layer of SiH adsorbed on the silicon-terminated (10-11) face of hexagonal-phase MoSi2, 1.07 nm² of surface per periodic cell by r²SCAN+rVV10//rev-vdW-DF2 (remark: not checked against measurements) -> average formation energy per adsorbate at a coverage of 0.9 nm⁻², relative to gas-phase SiH4 and H2 -0.91 eV, average formation energy per adsorbate at a coverage of 3.7 nm⁻², relative to gas-phase SiH4 and H2 -0.85 eV, average formation energy per adsorbate at a coverage of 5.6 nm⁻², relative to gas-phase SiH4 and H2 -0.71 eV, average formation energy per adsorbate at a coverage of 7.5 nm⁻², relative to gas-phase SiH4 and H2 -0.57 eV, average formation energy per adsorbate at a coverage of 9.4 nm⁻², relative to gas-phase SiH4 and H2 -0.42 eV, average formation energy per adsorbate at a coverage of 11.2 nm⁻², relative to gas-phase SiH4 and H2 -0.34 eV
molybdenum (111) surface with adsorbed N(CH3)2, 1.2 nm² of surface per periodic cell by optB88-vdW//rev-vdW-DF2 -> mean formation energy per adsorbate at 0.8 per nm², referenced to CH4(g), NH3(g) and H2(g) 0.47 eV, mean formation energy per adsorbate at 1.7 per nm², referenced to CH4(g), NH3(g) and H2(g) 0.45 eV, mean formation energy per adsorbate at 2.5 per nm², referenced to CH4(g), NH3(g) and H2(g) 0.43 eV, mean formation energy per adsorbate at 3.3 per nm², referenced to CH4(g), NH3(g) and H2(g) 0.51 eV, mean formation energy per adsorbate at 4.2 per nm², referenced to CH4(g), NH3(g) and H2(g) 0.59 eV, mean formation energy per adsorbate at 5.0 per nm², referenced to CH4(g), NH3(g) and H2(g) 0.71 eV